The V_C–N complex in TiC [Fm-3m] was studied in RPBE on rescaled r²SCAN geometries (remark: not checked against measurements; the lowest interstitial has a host atom off its site, which may take a high barrier to reach; in the undisturbed crystal it would dissolve less, bind to vacancies much more strongly and perhaps move faster), where its log10 of the vacancies per host atom needed to trap half of the N (100 °C) equals -47.2, its log10 of the vacancies per host atom needed to trap half of the N (400 °C) equals -25.7 and its log10 of the vacancies per host atom needed to trap half of the N (800 °C) equals -15.7. Within r²SCAN molecular dynamics, the Hf knock-on in HfO2 (monoclinic baddeleyite structure, axes a < b < c, β = 99°, bonded to 7 O, 192-atom cell at 0 K, kicked about 3° off the line of one of its bonds, towards that neighbour, 3° from pointing at a bonded neighbour, 112° from the c axis, on a line that passes 0.2 Å from the O atom 2.0 Å ahead, one trajectory after a recoil of 51.4 eV) is found to have a kinetic energy of the struck atom (at 8.86 fs) of 41.86 eV, a kinetic energy of the struck atom (at 13.08 fs) of 32.96 eV, a kinetic energy of the struck atom (at 18.78 fs) of 26.33 eV, a kinetic energy of the struck atom (at 27.5 fs) of 18.00 eV, a kinetic energy of the struck atom (at 41.27 fs) of 7.63 eV and a kinetic energy of the struck atom (at 62.6 fs) of 2.68 eV. the gas-phase protolysis Cu(P(CH3)3)(acac) + N2H4 → Cu(P(CH3)3)(NH2NH) + Hacac (Hacac: acetylacetone (enol), acac: acetylacetonate) was studied in ωB97X-D3(BJ), where its reaction entropy at 298 K and 1 bar equals 27.1 J/(mol K) and its zero-point contribution to the reaction enthalpy equals -2.3 kJ/mol. Within DD-r²SCAN + one-dimensional multiphonon theory with HSE06 coupling, the Au_Si–N_Si complex in Si (net spin 1 μB at charge +1 and 2 μB at charge 0) (remark: the spin is unsure; the carrier changes its orbital on the way; from an extrapolated curve; such values missed their lab check badly, and real capture can be far faster) is found to have a direct multiphonon capture cross-section at 300 K (hole capture at charge 0) of 1.3e-14 cm². Y/H co-substituted polar orthorhombic HfO2, Y at 6.25% of the cation sublattice and H at 3.12% of the anion sublattice (stress-free, one quasi-random Hf30Y2O62H2 cell) was studied in PBEsol, where its mean static permittivity (at fixed strain) equals 22.1, its static permittivity along the long axis a (at fixed strain) equals 19.5, its static permittivity along b (at fixed strain) equals 23.8 and its static permittivity along the polar axis c (at fixed strain) equals 22.8. Within r2SCAN, regular O site near the interface between amorphous InGaZnO4 and amorphous SiO2 on top of it, model 2 (2.9 Å into the amorphous SiO2 from interface 1, total charge +1, reaction: O-H → H on another O, sought towards the channel's middle) (remark: one path at one site in one model; only one step of a longer route, starting from an intermediate; not checked against measurements) is found to have a forward barrier of 0.78 eV, a reverse barrier of 1.97 eV and a reaction energy (final less initial state) of -1.19 eV. the aqueous conversion of [Ti(NO3)(H2O)5]²⁺ (pentagonal bipyramidal, doublet, ligand bound by 2 O) to [Ti(NO3)(H2O)7]²⁺ (square antiprismatic, doublet, ligand bound by 1 O) (balanced by liquid water; ligand, in any protonation state: nitrate) was studied in r²SCAN-D4/SMD//B3LYP-D4 with no outer waters (remark: not checked against measurements), where its standard Gibbs energy change at 25 °C equals 43.7 kJ/mol. Within collision-limit rate theory on ωB97M-V//ωB97X-D3(BJ), the gas-phase ligand exchange NiH(tmeda)Cl + AlH3 → NiH2(tmeda) + AlH2Cl (tmeda: tetramethylethylenediamine) (remark: not checked against measurements; no saddle was found, and the real rate may be far lower; a ground state's spin is unsure; needs a change of spin, so may be far slower; the pair may be trapped as a complex) is found to have a log10 of an upper bound on the reaction probability per collision (400 °C, triplet path, high-pressure limit) of -0.1. Within RPBE on r²SCAN geometries, the Ru_Al defect in RhAl [Pm-3m] (rich limits set by the pure elements or spontaneous vacancies, ignoring other compounds) (remark: not checked against measurements) is found to have a solution energy (Rh-rich, Ru from bulk Ru) of 1.61 eV and a solution energy (Al-rich, Ru from bulk Ru) of 3.20 eV. Within HISS, Si on Ga's site with added H near the interface of Al2O3 on Al0.25Ga0.75N(0001) (3.4 Å into the Al0.25Ga0.75N from interface 1, the Ga face, (0001), of Al0.25Ga0.75N against Al2O3) (remark: one site in one model; the passivant doesn't stay bonded at the defect; not checked against measurements) is found to have a binding energy (positive if bound) relative to a free H atom (charge +1 before and after) of -0.04 eV, a binding energy (positive if bound) relative to a free H atom (Fermi level at the VBM of Al0.25Ga0.75N) of 3.47 eV and a binding energy (positive if bound) relative to a free H atom (Fermi level at mid-gap of Al0.25Ga0.75N) of 1.17 eV. polar orthorhombic (Pca21) Hf0.75Zr0.25O2 with Si on 3.12% of the cation sites (stress-free, one quasi-random Hf23Zr8SiO64 cell, uniform polarization reversal with the polar and spacer layers swapping roles) was studied in LDA (remark: not checked against measurements), where its energy of the reversed state relative to the start, with the dopants left in place equals -1.5 meV per formula unit and its spontaneous polarization (half the charge switched along c) equals 52.2 μC/cm². Within HSE06, the Ca_Al–Cu_i complex in α-Al2O3 [R-3c] (in its lowest form at each charge) (remark: not checked against measurements) is found to have a relaxation volume (charge 0) of 22.2 Å³, a slope of the formation energy with tensile biaxial strain in the (001) plane (charge 0) of -597 meV/% and a slope of the formation energy with tensile strain under uniaxial stress along [100] (charge 0) of -209 meV/%. Within PBEsol, the band of the symmetric P-H stretch of PH2 bonded to Si (one mode per cell) at the reacting site after the step PH3(g) → PH2* + H* (at the two atoms of one dimer (bare Si and bare Si)) on clean Si0.25Ge0.75(001)-2×1 (2.5 nm² cell) (remark: the product may have lower forms) is found to have a harmonic wavenumber of 2270 cm-1. an additional nickel atom in the amorphous GeS2 matrix (charge 0, mean over cells) was studied in r2SCAN (remark: a learned potential made the glass; charge or spin leaves the guest in some cells), where its Bader charge of Ni (at the transition state of migration) equals 0.51 e, its net spin moment (at the transition state of migration) equals 1 μB, its distance from Ni to its nearest atom (at the transition state of migration) equals 2.17 Å and its strain energy of the glass (at the transition state of migration) equals 1.27 eV. The Zn_Al defect in AuAl2 [Fm-3m] (rich limits set by the pure elements or spontaneous vacancies, ignoring other compounds) was studied in optB86b-vdW on r²SCAN geometries (remark: not checked against measurements), where its solution energy (Au-rich, Zn from bulk Zn) equals -0.23 eV and its solution energy (Al-rich, Zn from bulk Zn) equals 0.43 eV. Within binary-encounter-Bethe (BEB) theory on G0W0 levels//ωB97X-D3(BJ), gaseous AlMe2(iPr) (name: isopropyldimethylaluminium) (remark: not checked against measurements) is found to have an electron energy at the peak of the ionization cross section of 68 eV. An In atom (bonded to 6 O; 3.01 Å from the defect) at an O vacancy with one H 2.5 Å away (charge -1; as H on metal; the missing O was bonded to 3 In and 1 Zn; the metals nearest to the vacant site are In at 1.6 Å, In at 1.8 Å, Zn at 2.7 Å, In at 2.7 Å and In at 3.3 Å) in amorphous In-Ga-Zn oxide (In:Ga:Zn = 5:1:3) was studied in LAK on r²SCAN geometries (remark: such values missed their lab check, which had only other elements; a learned potential made the glass; metals trap two of the electrons, and in HSE06 such forms are almost never as stable as charge +1), where its quadrupole coupling C_Q of ¹¹⁵In equals -242 MHz. Within optB88-vdW//rev-vdW-DF2, AlH2(iPr-amd) adsorbed on Cu(111) (iPr-amd: N,N'-diisopropylacetamidinate) (remark: the same calculation in rev-vdW-DF2 missed its lab check on binding energies; some starts fell apart, so it may be short-lived) is found to have a harmonic free energy of adsorption at 10 Pa (300 °C) of -0.16 eV and a harmonic free energy of adsorption at 10 Pa (400 °C) of 0.11 eV. C on O's site next to Sc on Hf's site in HfZrO4 [Pc] (polar orthorhombic phase, Hf and Zr in alternate (001) planes, charge +2, spin 1/2, on the O site with 1 Hf and 2 Zr at a mean 2.11 Å, about C1 symmetry, nucleus: Sc with 6 O at 2.04 to 2.17 Å and 1 C at 2.26 Å, part of the defect, 2.26 Å from the atom with the most spin) was studied in DD-PBE0 on HSE06 geometries, where its net spin on the atom (in its Voronoi cell) equals 0.082 electrons. Within PBEsol, Ag solute atom at the Σ3 (112) symmetric tilt grain boundary about [1-10] in fcc Ir (one solute atom per 0.72 nm²) (remark: only its sign in r2SCAN was checked against measurements) is found to have a Rice-Wang change in the work of separation per solute atom (negative if embrittling) (solute at its most stable site on either fracture surface) of -1.57 eV. Within r²SCAN molecular dynamics, a recoiling O atom in Si2N2O (sinoite structure, axes c < b < a, bonded to 2 Si, 200-atom cell at 0 K, kicked about 3° off the line of one of its bonds, towards that neighbour, 3° from pointing at a bonded neighbour, 84° from the c axis, on a line that passes 0.1 Å from the Si atom 1.6 Å ahead, one trajectory after a recoil of 51.4 eV) (remark: the pseudopotentials are a few % off in the closest collision) is found to have a potential energy over the perfect crystal's (at 312.28 fs) of 29.08 eV. Within r²SCAN-D4//ωB97X-D3(BJ), the gas-phase dissociation Pt(C2Me2)(CO)2 → Pt(CO)2 + MeC≡CMe (C2Me2: 2-butyne) (remark: not checked against measurements) is found to have a bond dissociation energy at 0 K of 1.46 eV. Within r²SCAN+rVV10, the Co cluster of 4 atoms on β-Si3N4(10-10) carrying 4.5 NH2/nm² and 4.5 NH/nm² (unreacted with the surface) (remark: this method missed its lab check; may include a change of the surface itself; an atom lies within the surface; the flat form isn't level) is found to have an energy of the heaped or upright form less the flat-lying form of -0.16 eV. Within rev-vdW-DF2, adsorbed CH3 on Mo(110) with preadsorbed O at 8.0 atoms/nm² (1.12 nm² cell) is found to have a shortest bond from adsorbate C to surface Mo of 2.31 Å and a longest C-H bond length within the adsorbate of 1.12 Å. Within PBEsol, the band of the symmetric N-C stretch of CH3 bonded to N (one mode per cell) at the reacting site after the step O-Hf(C5H5)(NMe2)2* → O-HfH(C5H5)(NMe2)* + MeN=CH2 (earlier: HfCp(NMe2)3 binds at O-H and loses NMe2 as HNMe2) on α-cristobalite SiO2(101) with 4.9 single silanols per nm² (1.6 nm² cell) (remark: not checked against measurements; the product may have lower forms) is found to have an infrared intensity (per cell, field normal to the surface) of 15 km/mol. Within HSE06, interstitial H near the interfaces of Hf0.5Zr0.5O2 over SiO2 on Si(001) (1.7 Å into the amorphous SiO2 from interface 2, the first interface of SiO2 with Hf0.5Zr0.5O2, bonded to 1 O at charge +1, bonded to 2 Hf at charge -1) (remark: one site in one model; this method missed its lab check) is found to have an isotropic H-1 hyperfine coupling of the atom with the most spin (charge state 0) of 1438.4 MHz. An O atom (of a hydroxyl; neighbours Ga at 1.99 Å (which has 5 O), Ga at 1.99 Å (4 O), Ga at 2.03 Å (5 O); H at 0.998 Å; 1.0 Å from the defect) at an O vacancy with two H 4.2 and 7.2 Å away (charge +2; as one H on metal and a hydroxyl; the missing O was bonded to 3 Ga; the metals nearest to the vacant site are Ga at 1.9 Å, Ga at 2.2 Å, Ga at 2.3 Å, Ga at 3.0 Å and Ga at 3.0 Å) in amorphous In-Ga oxide (In:Ga = 1:5) was studied in HSE06 ΔSCF on r²SCAN geometries (remark: a learned potential made the glass; without the cell's charged background, about 0.2 eV higher per unit of positive charge), where its core-level O 1s binding-energy shift (relative to its element's mean in the defect-free film) equals 2.07 eV. Ge on Y's site next to N on O's site in cubic Y2O3 [Ia-3] (charge +3, spin 1/2, on the Y site with 6 O at a mean 2.28 Å, about C1 symmetry, nucleus: N with 1 O at 1.35 Å, 1 Ge at 1.90 Å and 1 Y at 3.13 Å, part of the defect and with the most spin) was studied in HSE06, where its principal ¹⁴N hyperfine value (smallest in size) equals -4.30 MHz, its principal ¹⁴N hyperfine value (middle in size) equals -7.62 MHz, its principal ¹⁴N hyperfine value (largest in size) equals 105 MHz and its core-polarization part of the isotropic ¹⁴N hyperfine coupling equals -37.2 MHz. The reaction Ge-S + H2S → Ge-SH + H-S of one molecule with one Ge-S bond in non-crystalline GeS2 (at one 2.15 Å bond picked for a low transition state, with the attacked Ge bonded to 3 S, and the leaving S to 2 Ge at an angle of 105° to the bond) was studied in PBE0-D3(BJ) on r²SCAN+rVV10 geometries (remark: barely checked against measurements; a learned potential made the glass; probably about 0.2 eV too low, to judge by coupled cluster on molecules; the attacked bond doesn't fully break), where its transition-state energy (relative to the free gas and the empty glass) equals -0.35 eV and its activation barrier (from the molecule's lowest state beside the bond) equals 0.87 eV. an intermediate of the vapour-phase ligand exchange IrF6 + Al(N(CH3)2)3 -> Ir(N(CH3)2)F5 + Al(N(CH3)2)2F (quartet, whose only reacting bonds are the old Al-N and the new Al-F) was studied in ωB97M-V//ωB97X-D3(BJ) (remark: not checked against measurements; spin-contaminated; strong spin-orbit coupling is left out), where its enthalpy at 298 K relative to the separated reactants equals -468.4 kJ/mol. the reaction Ti(CH3)2Cp2* + H* → Ti(CH3)Cp2* + CH4* on Si-terminated TiSi(210) (axes b < c < a) was studied in optB88-vdW//rev-vdW-DF2 (remark: this method puts whole depositions too far uphill), where its reaction energy (each species adsorbed separately) equals -0.89 eV. Within optB88-vdW on rev-vdW-DF2 geometries, an ordered monolayer of the phosphonic acid C12H24F3O3P (R-PO(OH)2 → RPO3H* + H*, R = 12,12,12-trifluorododecyl, H* on a surface anion) on bare anatase TiO2(101) (3.88 molecules per nm², 3 per cell) (remark: not checked against measurements; protons moved, so the layer isn't quite the equation's product) is found to have a reaction energy per molecule (from the uncoated surface and the gas, negative if favourable) of -3.61 eV.